At the DFT-PBEsol level, Co substituting for Al at the Σ3 (112)[1-10] symmetric tilt grain boundary in CsCl-type NiAl (solute concentration per unit boundary area: 1.24 nm⁻²) (remark: not checked against measurements) shows a segregation energy from the same sort of site in bulk NiAl (negative if bound) (most stable site) of -0.38 eV.